First-principles data

crystal	space group	case	method	remark	result	experimental value
VPd₃ intermetallic	P6₃/mmc	(0001) facet	r²SCAN	-	work function 4.8 eV	-
strontium metasilicate	Pm3̄m	-	HSE06	-	total magnetic moment per atom 0.0 Bohr magnetons per atom	-
nickel(II) dichromate(110) slab	I4₁/a	-	r²SCAN+U	perhaps lowered by a distortion	γ_surf 0.2 J/m^2	-
h-tungstic oxide	P6₃/mcm	-	r²SCAN	-	ΔHf -2.3 eV atom⁻¹	WO3 (yellow, P21/c): formation enthalpy = -200.8 kcal/mol (298 K)
ordered BaZr₀.₅Ti₀.₅O₃	Fm3̄m	gap: HSE06, wavelength: 193, period: 100, width: 30, height: 150	Meep, on r²SCAN with the gap of HSE06	-	extinction ratio of the wire grid at 193 nm 10.4 dB; wire-grid transmission for the passed polarisation at 193 nm 53 %	-
gadolinium(III) oxide	Ia3̄	-	HSE06	-	calculated energy gap 5.2 eV	band gap = 5.4 eV (cubic)
silver magnesium aluminum selenide Ag₂MgAl₂Se₅	P2₁	-	r²SCAN+rVV10	-	total magnetic moment per atom 0.0 Bohr magnetons per atom	-
Cs₄NiP₃PdSb	Amm2	-	r²SCAN	-	ΔHf -0.6 eV atom⁻¹	-
Nb3WTe7Se	R3m	-	optB86b-vdW	-	total magnetic moment per atom 0.0 Bohr magnetons per atom	-
ordered W₀.₅Mo₀.₅(112) slab	Cmmm	-	r²SCAN	-	γ_surf 3.5 J/m^2	-
KTl₁₅Bi₄ intermetallic	P4/mmm	-	r²SCAN+rVV10	-	principal plasma energy ratio ħω_p,mid/ħω_p,max 1; solar absorptivity of a planar surface 28 %; visible light transmittance of a film 200 nm thick 0.00 %; quasi-static Q_LSPR (−ε1/ε2) at 555 nm 0.80; reflectance at 555 nm 70 %; reflectivity difference ΔR between polarisations at λ = 555 nm 3 points	-
Ba2SrOs3Ir3B6	Cmme	-	r²SCAN	-	atomic volume 18 Å3/atom	-
BaBiCdKO₆	F4̄3m	-	G₀W₀@r²SCAN	-	band narrowing at EF from r2SCAN to G0W0 14 %; occupied quasiparticle bandwidth from one-shot GW on r2SCAN 7.57 eV; G_0W_0(r²SCAN) QP spectral weight Z at the Fermi energy 0.48	-
Rb₃Ag intermetallic	P2₁/m	-	PBEsol	-	ωln 3.2 meV; twice the first moment of the Eliashberg function α²F(ω) 4 meV²	-
WAl₄ intermetallic	Cm	-	r²SCAN	-	crystal density 6.12 g cm⁻³; signed distance to the hull of all other phases (positive above) 34 meV per atom; E_coh per atom 4.62 eV atom⁻¹; N(EF) 0.33 per eV per atom	density = 6.04 g/cm³ (X-ray)
SnGeTe2	R3m	-	r²SCAN	-	ΔHf -0.2 eV atom⁻¹	-
LaMoO3	Pnma	-	r²SCAN+U	-	atomic volume 13 Å3/atom	-
LiGa₂ intermetallic	Imma	-	r²SCAN, from the optical spectrum	-	ωp,intra 5.51 eV	-
C15 Os₂Pr(100) slab	-	-	r²SCAN	-	γ_surf 1.8 J/m^2	-
V₂Mn₅Co₂Ga₃ intermetallic	Immm	-	r²SCAN	-	maximum local magnetic moment 3.56 Bohr magnetons; magnetic polarization J 0.17 T; modulus of the electron spin polarization P(EF) 38 %	-
lithium yttrium nitride LiY₄N₄	I4/mmm	-	r²SCAN	-	ΔHf -1.7 eV atom⁻¹	-
bismuth nickel oxide	R3	temperature: 300	Boltzmann equation in PET-OMat, on a structure that the potential relaxed and DFT didn't	-	relative coherence contribution to the lattice thermal conductivity at room temperature (BTE, machine-learned potential) 6.84 %; MLIP-BTE ratio of four-phonon to total scattering for heat-conducting modes at room temperature 4.9 %; κ-weighted median phonon MFP (MLIP, BTE, 300 K) 51.7 nm; a-axis lattice thermal conductivity at room temperature (BTE, machine-learned potential) 4.51 W/m·K; κL along b at room temperature (BTE, MLIP) 4.51 W/m·K; phonon thermal conductivity along the c axis at room temperature from the BTE with an ML potential 3.81 W/m·K	-
AcAlO3	Pm-3m	(110) surface	r²SCAN	-	γ_surf 1.7 J/m^2	-
NdMnB4	Pbam	double counting: fixed, bands: r2scan, kelvin: 600	r²SCAN+DMFT at 600 K with a fixed double counting	-	relative change in resistivity for a tenfold reduction in the assumed scattering rate 40 %; κe(600 K) from paramagnetic DMFT 6.2 W/m·K	-